Simulation summary

* Hf3ZrCo4 (R-3m), neutral Co-on-Zr antisite, 32-atom cell, from the pure elements: r2SCAN+rVV10 (remark: doubtful: it includes the strain energy of another functional's geometry) energy of formation 1.52 eV
* GeSi₄ (I4₁/a, no. 88), neutral V(Ge) center, supercell size: 40 atoms, chemical potential limit: Si-rich: DFT (PBEsol) (remark: doubtful: the cells may differ in a second way, such as a distortion that only some of them made, so their differences needn't come from the stated change) energy of formation 3.73 eV
* Ca2Ag3AlSn4 (P-4m2), neutral Ca vacancy, 30-atom cell, from the pure elements: PET-OMat-S (machine-learned potential) energy of formation 2.29 eV
* Al₆PtRh₅ (Cmmm, no. 65), neutral V(Al) center (next to 6 Al, 2 Pt and 6 Rh), 36-atom cell, μi = μi(pure element): DFT-LDA (remark: doubtful: it includes the strain energy of another functional's geometry) energy of formation 2.52 eV
* Al₃In₃P₄Sb₂ (P1, no. 1), neutral V(P) center (site 2 of 4), 24-atom cell, μi = μi(pure element): rev-vdW-DF2 (remark: doubtful: it includes the strain energy of another functional's geometry) energy of formation 2.85 eV
* YHBrI, neutral Y vacancy in a sheet, 36-atom cell, from the pure elements: HSE06 hybrid DFT energy of formation 10.08 eV
* Al₄Ga₂N₃P₃ (Cm, no. 8), neutral V(N) center (site 2 of 3), 24-atom cell, μi = μi(pure element): DFT (PBEsol) energy of formation 3.33 eV
* Ag₃Rb₂FrSb₂ (R-3m, no. 166), neutral Fr(Rb) center, 32-atom cell, μi = μi(pure element): r2SCAN meta-GGA energy of formation 0.20 eV
* IrSc₃O₇ (C222₁, no. 20), neutral Scᵢ center, 44-atom cell, μi = μi(pure element): MACE-MPA-0 (machine-learned potential) (remark: not the ground state) energy of formation -5.26 eV
* RuCrNb₂N₂ (P4mm, no. 99), neutral Ru(Cr) center, 24-atom cell, μi = μi(pure element): r2SCAN meta-GGA energy of formation 0.47 eV
* GaY₈Ge₃Te₄ (R-3m, no. 166), neutral V(Y) center (next to 3 Ge and 3 Te), 32-atom cell, μi = μi(pure element): r2SCAN+SOC (remark: doubtful: it includes the strain energy of another functional's geometry) energy of formation 5.00 eV
* Zn₄Se₃Te (Pmm2, no. 25), neutral V(Te) center, 32-atom cell, μi = μi(pure element): DFT-LDA energy of formation 1.71 eV
* TlLi₂I₃ (P-4m2, no. 115), neutral Iᵢ center, 48-atom cell, μi = μi(pure element): r2SCAN+rVV10 energy of formation 0.91 eV
* Ir₂RuY₄ (R-3m, no. 166), neutral Y(Ir) center, 28-atom cell, μi = μi(pure element): HSE06 hybrid DFT (remark: doubtful: it includes the strain energy of another functional's geometry) energy of formation 4.24 eV
* Y₈C₃NS₄ (R-3m, no. 166), neutral Yᵢ center, 32-atom cell, μi = μi(pure element): r2SCAN+D3(BJ) energy of formation 6.38 eV
* Zn₈Cu₃Ca₃ (C2/m, no. 12), neutral V(Zn) center (5-fold site), 28-atom cell, μi = μi(pure element): HSE06 hybrid DFT (remark: doubtful: it includes the strain energy of another functional's geometry) energy of formation 0.94 eV
* Al₄SrBa (F-43m, no. 216), neutral V(Al) center, 24-atom cell, μi = μi(pure element): DFT (PBEsol) energy of formation 1.23 eV
* Al₄Ga₂P₃Sb₃ (P-4m2, no. 115), neutral V(Al) center (site 1 of 2), 24-atom cell, μi = μi(pure element): SevenNet-l3i5 (machine-learned potential) energy of formation 2.20 eV
* ZnPd₁₄Sc (P4/mmm, no. 123), neutral V(Pd) center (site 2 of 5), 32-atom cell, μi = μi(pure element): r2SCAN+SOC (remark: doubtful: it includes the strain energy of another functional's geometry) energy of formation 1.06 eV
* Mg₄SrBa (F-43m, no. 216), neutral Hᵢ center, 24-atom cell, μi = μi(pure element): optB88-vdW (remark: doubtful: it includes the strain energy of another functional's geometry) energy of formation -0.44 eV
* Sc₄SiAsS₂ (P2/m, no. 10), neutral As(S) center (site 2 of 2), 32-atom cell, μi = μi(pure element): DFT (PBEsol) energy of formation 1.30 eV
* Al₆GaAs₇ (I-4m2, no. 119), neutral Liᵢ center, 28-atom cell, μi = μi(pure element): SCAN+rVV10 (remark: doubtful: it includes the strain energy of another functional's geometry) energy of formation 0.44 eV
* CrB2 (P63/mmc), neutral Cr-on-B antisite (site 2 of 3), 48-atom cell, Cr-rich: r2SCAN+rVV10 energy of formation 5.53 eV
* TiHf₂S₅Se, neutral V(S) center (site 3 of 5) in a sheet, 27-atom cell, μi = μi(pure element): r2SCAN meta-GGA (remark: doubtful) energy of formation 3.07 eV
* HfPt8 (I4/mmm), neutral Pt vacancy (next to 1 Hf and 11 Pt), 27-atom cell, Pt-rich: MACE-MPA-0 (machine-learned potential) energy of formation 1.48 eV
* AlZn₂Pt (P6₃/mmc, no. 194), neutral Pt(Zn) center, 32-atom cell, μi = μi(pure element): DFT (PBEsol) (remark: doubtful) energy of formation -0.52 eV
* TaNb2WS8 (R3m), neutral S vacancy (site 6 of 8), 36-atom cell, from the pure elements: SevenNet-0 (machine-learned potential) (remark: doubtful: it includes the strain energy of another functional's geometry) energy of formation 2.48 eV
* Li₄HF₃ (Pm-3m, no. 221), neutral V(H) center, 32-atom cell, μi = μi(pure element): r2SCAN meta-GGA energy of formation 2.02 eV
* Al₂CuCoIr₂Ti₂ (P-4m2, no. 115), neutral Cu(Ir) center (site 2 of 2), 32-atom cell, μi = μi(pure element): r2SCAN+rVV10 (remark: doubtful: it includes the strain energy of another functional's geometry) energy of formation 1.72 eV
* Ga₇Fe₅Zr (Cm, no. 8), neutral Zr(Fe) center (next to 4 Fe and 6 Ga), 26-atom cell, μi = μi(pure element): SevenNet-0 (machine-learned potential) energy of formation 0.24 eV
* VZrO₄ (P2/c, no. 13), neutral v(Zr) center, 24-atom cell, μi = μi(pure element): HSE06 hybrid DFT (remark: doubtful: it includes the strain energy of another functional's geometry) energy of formation 10.80 eV
* In₈Sr (I4/mmm, no. 139), neutral Sr(In) center (next to 11 In and 1 Sr), supercell size: 27 atoms, chemical potential limit: In-rich: r2SCAN meta-GGA energy of formation 0.32 eV